Calculated properties

Task: estimate the optB88-vdW//rev-vdW-DF2 result for cyclo[C(CCH2)CHCH(O)CHCH]* → cyclo[C(CCH)CHCH(O)CHCH]* + H* on Ru(10-11) (remark: not checked against measurements).
Answer: reaction energy with each species adsorbed separately -0.28 eV

Q: What does optB88-vdW//rev-vdW-DF2 give for the reaction Al(acac)(CH3)2* → Al(CH3)2* + acac* on Rh(211) (acac: acetylacetonate) (remark: this method puts whole depositions too far uphill)?
A: The reaction energy with each species adsorbed separately is -0.04 eV.